Relaxed structures from a DFT study of interstitial Cu at the As core of the 90° Shockley partial in AlAs (F-43m)

They can include metastable forms and reference structures, such as a clean host or a free molecule. Learned potentials proposed many of the starting structures, and made any amorphous part.

The defect in the dipole's cell (Al288As288Cu, charge -1), relaxed in r2SCAN:
577
Lattice="19.6482 -19.728 0.0167 22.0094 19.728 -0.0284 0 0 16.0645" pbc="T T T"
As 10.987 -10.28 0.014
As 17.979 -10.273 0.006
Al 20.302 -9.454 0.006
As 20.334 -6.993 0.01
As 27.232 -7 0.008
Al 22.652 -6.165 0.01
Al 29.542 -6.207 0.025
Al 8.614 -6.129 0.011
As 8.521 -3.672 0.013
As 22.765 -3.705 0.016
As 29.602 -3.749 0.027
Al 3.824 -2.864 0.002
Al 18.204 -2.877 0.006
Al 25.081 -2.868 0.012
As 18.564 -0.434 -0.001
As 25.363 -0.409 0.029
Al 1.119 0.416 0.006
Al 7.936 0.403 0.035
Al 20.879 0.418 -0.006
Al 27.679 0.452 0.036
As 35.486 2.836 0.008
As 21.192 2.869 0.002
As 28.197 2.867 0.013
Al 23.522 3.708 0.005
Al 16.688 3.751 0.001
As 30.646 6.084 0.021
As 16.757 6.193 0.004
As 23.636 6.168 0.001
Al 19.053 6.998 -0.001
Al 25.965 6.988 0.006
Al 32.981 6.953 -0.01
As 12.157 9.429 -0.016
As 19.072 9.449 -0.002
As 26.002 9.452 -0.004
Al 14.461 10.219 0.017
Al 21.371 10.28 -0.009
Al 28.331 10.273 0.002
As 21.331 12.739 -0.019
As 28.304 12.74 -0.014
Al 16.732 13.477 -0.012
Al 23.637 13.566 -0.02
Al 18.908 16.822 -0.023
As 3.454 -0.417 0.066
Al 30.619 3.586 0.069
As 14.439 12.664 0.052
Al 31.919 -3.002 0.174
Al 13.971 0.614 0.254
As 32.484 -0.6 0.672
Al 11.648 0.607 1.361
As 34.775 -0.623 1.751
As 12.258 -3.581 1.858
As 10.967 2.933 1.922
As 16.991 -16.843 2.007
Al 19.301 -16.013 2.014
As 19.18 -13.556 2.012
As 26.068 -13.525 1.991
Al 14.477 -12.766 2.013
Al 21.491 -12.736 2.013
As 14.475 -10.283 2.01
As 21.455 -10.277 2.012
As 28.34 -10.276 1.999
Al 16.812 -9.453 2.016
Al 30.656 -9.523 2.009
Al 9.829 -9.406 2.026
Al 23.762 -9.447 2.013
As 30.647 -7.091 2.015
As 16.851 -6.984 2.023
As 23.789 -6.991 2.014
As 9.843 -6.912 2.018
Al 19.189 -6.166 2.021
Al 26.1 -6.182 2.011
Al 12.193 -6.065 1.95
As 5.04 -3.672 2.019
As 19.313 -3.705 2.031
As 26.188 -3.721 2.012
Al 35.158 -3.05 1.997
Al 21.649 -2.867 2.024
Al 28.495 -2.929 2.02
Al 14.699 -2.821 1.989
As 28.796 -0.467 1.976
As 21.937 -0.413 2.035
Al 17.536 0.402 2.04
Al 24.258 0.44 2.019
Al 39.386 0.436 1.983
As 4.23 2.869 1.996
As 17.766 2.861 2.01
As 24.672 2.884 2.019
Al 34.198 3.584 2.006
Al 20.068 3.699 2.015
Al 27.041 3.701 2.029
Al 6.493 3.756 1.961
Al 13.233 3.794 1.971
As 34.146 6.081 1.994
As 13.296 6.231 2.004
As 20.18 6.159 2.009
As 27.132 6.166 2.02
Al 8.717 7.012 1.958
Al 15.606 6.982 2.01
Al 22.488 6.997 2.009
Al 29.486 6.951 2.033
As 15.617 9.425 2.019
As 29.517 9.441 2.01
As 22.526 9.459 2.002
Al 17.914 10.244 2.008
Al 24.842 10.289 2.003
As 17.882 12.695 2.003
As 24.817 12.753 1.993
Al 20.17 13.539 1.994
Al 27.138 13.592 1.996
As 20.063 15.996 1.98
Al 22.346 16.844 1.979
As 22.04 19.301 1.991
Al 32.939 -6.307 2.098
Al 7.364 -2.792 2.055
As 15.262 -0.426 2.067
Al 4.657 0.424 2.051
As 31.76 2.774 2.129
As 32.894 -3.872 2.21
As 7.035 -0.343 2.177
Al 31.057 0.4 2.405
As 11.789 -0.391 3.674
Al 35.776 0.416 3.839
Al 11.201 -2.763 3.927
As 38.154 -0.425 3.904
As 20.452 -16.852 4.02
Al 22.752 -16.023 4.025
As 15.682 -13.566 4.016
As 22.635 -13.567 4.021
Al 18.009 -12.74 4.018
Al 24.933 -12.741 4.015
As 10.991 -10.277 4.028
As 17.983 -10.279 4.019
As 24.888 -10.289 4.018
Al 20.306 -9.456 4.02
Al 27.192 -9.492 4.011
Al 13.317 -9.405 4.011
As 27.187 -7.053 4.02
As 20.345 -6.996 4.022
As 13.336 -6.915 3.992
Al 29.504 -6.338 4.023
Al 22.661 -6.162 4.021
Al 15.696 -6.127 4.029
Al 8.688 -6.01 4.029
As 29.488 -3.92 4.01
As 36.302 -3.783 4.019
As 15.794 -3.661 4.042
As 22.783 -3.703 4.023
As 8.717 -3.494 4.035
Al 3.808 -2.875 4.02
Al 18.175 -2.858 4.037
Al 25.102 -2.875 4.02
As 3.469 -0.422 4.018
As 25.383 -0.418 4.009
Al 1.156 0.424 4.003
Al 14.083 0.389 4.04
Al 27.697 0.408 3.95
As 28.205 2.841 4.045
As 14.321 2.862 3.966
As 21.197 2.876 4.027
As 35.463 2.858 3.987
As 7.565 3.014 3.997
Al 16.621 3.679 4.008
Al 23.525 3.719 4.024
Al 37.803 3.701 3.976
Al 9.866 3.785 3.952
As 16.725 6.136 4.014
As 9.859 6.23 3.962
As 23.644 6.182 4.019
Al 12.157 7.015 4.008
Al 19.027 6.965 4.015
Al 25.973 7.011 4.022
Al 32.989 6.959 4.009
As 19.061 9.42 4.011
As 12.153 9.451 4.017
As 26.023 9.481 4.012
Al 14.47 10.2 4.033
Al 21.361 10.263 4.01
Al 28.357 10.319 4.01
As 21.328 12.722 4.001
As 28.364 12.806 3.999
Al 16.732 13.49 4.014
Al 23.632 13.554 4
As 23.516 16.012 3.988
Al 18.897 16.846 3.969
As 18.541 -0.414 4.103
Al 20.871 0.424 4.069
Al 30.619 3.622 4.125
As 30.646 6.108 4.066
As 14.458 12.634 4.061
Al 31.709 -3.053 4.216
Al 8.051 0.615 4.271
As 31.189 -0.633 4.734
Al 10.369 0.604 5.385
As 28.906 -0.613 5.818
As 34.856 -0.487 5.858
Al 39.324 0.419 5.926
As 10.979 2.937 5.939
As 16.966 -16.855 6.015
Al 19.285 -16.026 6.025
As 19.17 -13.565 6.029
As 26.066 -13.523 6.039
Al 14.516 -12.724 6.024
Al 21.484 -12.744 6.03
As 14.495 -10.253 6.015
As 21.448 -10.284 6.03
As 28.341 -10.274 6.021
Al 23.755 -9.455 6.025
Al 30.652 -9.501 6.044
Al 9.831 -9.404 6.036
Al 16.83 -9.441 6.026
As 16.871 -6.98 6.023
As 23.78 -7.001 6.031
As 9.842 -6.912 6.034
Al 19.207 -6.162 6.03
Al 26.091 -6.208 6.032
Al 12.19 -6.065 6.021
As 26.164 -3.755 6.034
As 5.018 -3.704 6.021
As 19.34 -3.705 6.03
As 12.246 -3.577 6.023
Al 28.478 -3.034 6.015
Al 35.141 -2.953 6.001
Al 21.679 -2.866 6.037
Al 7.329 -2.811 6.028
As 22.027 -0.418 6.046
Al 24.349 0.438 6.036
As 4.222 2.875 6.024
As 17.737 2.862 6.027
As 24.673 2.889 6.033
Al 13.266 3.726 5.984
Al 20.052 3.694 6.028
Al 27.029 3.704 6.03
Al 34.28 3.694 6.028
Al 6.493 3.756 6.031
As 13.29 6.179 6.004
As 20.17 6.156 6.027
As 27.131 6.17 6.031
As 34.2 6.161 6.013
Al 8.719 7.009 5.982
Al 15.597 6.958 6.023
Al 22.482 6.991 6.025
Al 29.473 6.989 6.048
As 15.619 9.4 6.033
As 22.521 9.452 6.02
As 29.511 9.467 6.025
Al 17.914 10.229 6.018
Al 24.838 10.278 6.02
As 17.89 12.678 6.009
As 24.807 12.739 6.009
Al 20.169 13.548 6.003
Al 27.127 13.568 6.005
As 20.056 16.011 5.98
Al 22.342 16.855 5.99
As 22.027 19.314 5.968
As 30.645 -7.064 6.053
Al 32.953 -6.313 6.078
As 32.925 -3.876 6.132
Al 14.656 -2.797 6.068
As 6.76 -0.412 6.104
Al 4.491 0.415 6.064
Al 17.351 0.417 6.09
As 31.949 2.832 6.131
As 14.97 -0.35 6.194
Al 32.636 0.446 6.368
As 10.227 -0.407 7.682
Al 35.986 0.392 7.83
Al 10.839 -2.787 7.937
As 20.437 -16.855 8.037
Al 22.736 -16.023 8.043
As 15.684 -13.56 8.035
As 22.636 -13.56 8.039
Al 18.01 -12.735 8.039
Al 24.926 -12.697 8.032
As 10.992 -10.268 8.047
As 17.983 -10.271 8.039
As 24.901 -10.247 8.035
Al 13.327 -9.43 8.029
Al 20.307 -9.45 8.04
Al 27.213 -9.449 8.029
As 13.368 -6.957 8.007
As 20.347 -6.987 8.043
As 27.235 -6.995 8.041
Al 15.718 -6.151 8.033
Al 22.669 -6.157 8.044
Al 8.614 -6.128 8.047
As 36.3 -3.809 7.986
As 8.521 -3.671 8.049
As 15.849 -3.694 8.031
As 22.803 -3.694 8.045
Al 3.823 -2.864 8.037
Al 18.208 -2.872 8.04
Al 25.132 -2.862 8.046
As 18.569 -0.429 8.033
As 25.563 -0.415 7.979
As 38.289 -0.438 7.959
Al 1.114 0.416 8.042
Al 20.887 0.422 8.028
Al 27.955 0.418 7.977
As 35.479 2.826 8.015
As 7.63 2.878 8.011
As 21.193 2.874 8.036
As 28.243 2.863 8.011
As 14.401 3.014 8.02
Al 23.524 3.713 8.039
Al 37.801 3.703 8.006
Al 9.883 3.769 7.954
Al 16.685 3.756 8.037
As 30.651 6.127 8.046
As 9.854 6.212 7.986
As 16.754 6.197 8.04
As 23.636 6.172 8.036
Al 12.16 6.987 8.014
Al 19.05 7.001 8.036
Al 25.968 6.986 8.042
Al 32.992 6.97 8.025
As 12.153 9.427 8.028
As 19.07 9.452 8.034
As 26.003 9.45 8.032
Al 14.467 10.19 8.039
Al 21.369 10.283 8.027
Al 28.33 10.276 8.039
As 21.33 12.741 8.017
As 28.304 12.742 8.022
Al 16.732 13.472 8.007
Al 23.636 13.568 8.016
As 23.522 16.026 8.002
Al 18.9 16.824 7.989
Al 29.547 -6.208 8.059
As 29.612 -3.743 8.059
As 3.449 -0.417 8.101
Al 7.938 0.403 8.071
Al 30.637 3.647 8.089
As 14.452 12.624 8.058
Al 31.942 -3.036 8.191
Al 13.966 0.617 8.291
As 32.514 -0.626 8.591
Al 11.646 0.608 9.399
As 34.816 -0.633 9.705
As 12.258 -3.58 9.891
As 16.978 -16.848 10.036
Al 19.291 -16.017 10.046
As 19.177 -13.559 10.045
As 26.068 -13.522 10.024
Al 14.479 -12.768 10.046
Al 21.49 -12.735 10.046
As 14.478 -10.284 10.042
As 21.459 -10.275 10.046
As 28.337 -10.271 10.034
Al 16.814 -9.452 10.048
Al 30.647 -9.508 10.05
Al 23.767 -9.441 10.048
As 23.802 -6.984 10.05
Al 12.193 -6.065 9.984
Al 35.161 -3.066 10.003
Al 21.67 -2.863 10.047
Al 14.7 -2.82 10.021
As 22.008 -0.412 10.028
Al 24.361 0.424 9.988
Al 39.332 0.426 9.994
As 4.23 2.87 10.029
As 10.966 2.935 9.957
As 17.766 2.866 10.043
As 24.694 2.875 10.034
Al 34.189 3.573 10.027
Al 20.068 3.702 10.048
Al 6.492 3.758 9.995
Al 13.232 3.795 10.006
As 27.144 6.144 10.043
As 34.153 6.075 10.022
As 13.295 6.231 10.039
As 20.179 6.162 10.043
Al 8.716 7.016 9.993
Al 15.605 6.984 10.048
Al 22.488 6.997 10.044
As 29.518 9.441 10.046
As 22.525 9.46 10.037
Al 17.909 10.252 10.042
Al 24.842 10.288 10.037
As 17.872 12.705 10.036
As 24.815 12.753 10.027
Al 20.161 13.547 10.024
Al 27.136 13.591 10.032
As 20.046 16.004 10.006
Al 22.332 16.848 10.007
As 22.003 19.303 10.01
Al 9.831 -9.406 10.062
As 30.638 -7.073 10.063
As 16.857 -6.982 10.054
As 9.844 -6.912 10.052
Al 32.955 -6.366 10.099
Al 19.195 -6.163 10.051
Al 26.114 -6.167 10.051
As 5.037 -3.672 10.054
As 19.329 -3.7 10.056
As 26.225 -3.707 10.055
Al 28.541 -2.905 10.076
Al 7.362 -2.792 10.09
As 15.263 -0.425 10.098
As 28.868 -0.447 10.052
Al 4.653 0.424 10.085
Al 17.536 0.405 10.07
As 31.759 2.802 10.117
Al 27.067 3.671 10.052
Al 29.491 6.952 10.072
As 15.615 9.427 10.058
As 32.932 -3.962 10.179
As 7.032 -0.343 10.211
Al 31.161 0.402 10.329
As 11.791 -0.392 11.709
As 38.133 -0.424 11.942
Al 35.719 0.368 11.894
As 15.674 -13.582 12.048
Al 24.937 -12.729 12.048
Al 27.206 -9.46 12.045
Al 13.316 -9.409 12.042
As 13.337 -6.918 12.024
Al 11.201 -2.764 11.96
As 3.453 -0.421 12.045
As 25.386 -0.418 12.021
Al 1.133 0.422 12.025
As 35.437 2.824 12.016
As 14.322 2.862 11.999
As 21.207 2.871 12.05
As 7.565 3.015 12.029
Al 16.621 3.682 12.042
Al 23.539 3.705 12.045
Al 37.778 3.677 12.008
Al 9.865 3.788 11.985
As 9.859 6.234 11.994
As 23.651 6.171 12.045
Al 32.992 6.945 12.041
Al 12.156 7.021 12.041
Al 19.026 6.969 12.048
Al 25.981 6.997 12.047
As 19.057 9.426 12.044
As 12.152 9.457 12.049
As 26.026 9.471 12.04
Al 21.357 10.267 12.043
Al 28.358 10.313 12.046
As 21.32 12.727 12.032
As 28.365 12.802 12.033
Al 16.722 13.505 12.048
Al 23.625 13.557 12.031
As 23.505 16.015 12.017
Al 18.885 16.853 12.002
As 20.447 -16.851 12.051
Al 22.749 -16.02 12.056
As 22.638 -13.562 12.053
Al 18.001 -12.75 12.051
As 10.993 -10.287 12.061
As 17.98 -10.285 12.051
As 24.902 -10.274 12.052
Al 20.303 -9.46 12.052
As 20.344 -6.999 12.053
As 27.219 -7.012 12.059
Al 22.661 -6.162 12.053
Al 29.529 -6.23 12.071
Al 15.696 -6.128 12.059
Al 8.687 -6.012 12.062
As 29.569 -3.785 12.093
As 36.285 -3.766 12.058
As 15.798 -3.661 12.07
As 22.787 -3.704 12.051
As 8.717 -3.496 12.068
Al 3.799 -2.874 12.051
Al 18.18 -2.858 12.059
Al 25.108 -2.873 12.058
As 32.437 -0.627 12.09
As 18.563 -0.415 12.117
Al 14.086 0.389 12.072
Al 20.902 0.417 12.065
Al 27.713 0.399 12.054
As 28.212 2.835 12.084
As 16.723 6.141 12.052
As 30.652 6.088 12.099
Al 14.469 10.209 12.074
As 14.451 12.641 12.104
Al 31.866 -2.993 12.162
Al 30.629 3.594 12.151
Al 8.051 0.617 12.303
Al 10.369 0.605 13.416
Cu 30.655 -0.504 13.456
As 16.955 -16.859 14.049
As 14.49 -10.263 14.047
As 5.015 -3.704 14.049
Al 39.311 0.413 13.963
As 10.98 2.939 13.97
Al 13.267 3.727 14.015
As 34.196 6.137 14.049
As 13.292 6.18 14.034
Al 8.72 7.017 14.013
As 22.522 9.447 14.048
Al 24.839 10.274 14.047
As 17.881 12.688 14.044
As 24.806 12.736 14.036
Al 20.162 13.552 14.037
Al 27.125 13.568 14.035
As 20.046 16.014 14.015
Al 22.334 16.856 14.022
As 22.02 19.315 14.002
Al 19.276 -16.031 14.056
As 19.166 -13.571 14.061
As 26.068 -13.518 14.07
Al 14.509 -12.736 14.056
Al 21.48 -12.748 14.061
As 21.444 -10.29 14.062
As 28.345 -10.265 14.052
Al 23.75 -9.461 14.057
Al 30.653 -9.481 14.071
Al 9.83 -9.412 14.067
Al 16.824 -9.448 14.057
As 16.866 -6.985 14.054
As 23.768 -7.011 14.065
As 30.651 -7.041 14.083
As 9.842 -6.918 14.066
Al 32.954 -6.273 14.124
Al 19.2 -6.167 14.059
Al 26.075 -6.213 14.067
Al 12.189 -6.068 14.052
As 26.138 -3.776 14.078
As 19.331 -3.71 14.057
As 12.248 -3.58 14.054
Al 28.426 -2.971 14.091
Al 21.668 -2.871 14.06
Al 35.158 -2.934 14.072
Al 7.327 -2.81 14.058
Al 14.66 -2.799 14.097
As 28.534 -0.563 14.119
As 35.002 -0.462 14.056
As 6.757 -0.411 14.132
As 22.007 -0.424 14.066
Al 4.486 0.415 14.089
Al 17.366 0.412 14.109
Al 24.322 0.432 14.052
As 4.221 2.877 14.054
As 17.742 2.859 14.055
As 24.674 2.881 14.062
Al 20.059 3.687 14.053
Al 27.029 3.701 14.067
Al 34.267 3.663 14.065
Al 6.492 3.76 14.062
As 20.174 6.151 14.054
As 27.13 6.167 14.063
Al 15.596 6.968 14.061
Al 22.486 6.985 14.051
Al 29.478 6.968 14.083
As 15.614 9.414 14.077
As 29.513 9.452 14.059
Al 17.911 10.237 14.052
As 32.929 -3.837 14.18
As 14.981 -0.352 14.221
As 31.939 2.781 14.169
Al 32.708 0.4 14.405
As 10.225 -0.407 15.711
As 13.365 -6.963 16.038
Al 10.839 -2.788 15.967
As 38.348 -0.44 16.038
Al 36.065 0.415 16.01
As 7.63 2.879 16.041
As 14.403 3.012 16.05
Al 37.805 3.71 16.045
Al 9.884 3.77 15.984
As 9.856 6.214 16.015
Al 12.162 6.988 16.041
As 23.523 16.025 16.03
As 20.437 -16.856 16.067
Al 22.736 -16.024 16.073
As 15.685 -13.556 16.069
As 22.636 -13.562 16.07
Al 18.01 -12.735 16.071
Al 24.925 -12.698 16.064
As 24.9 -10.25 16.067
Al 27.212 -9.451 16.061
Al 13.322 -9.438 16.059
Al 15.714 -6.155 16.064
As 36.305 -3.807 16.051
As 15.845 -3.698 16.062
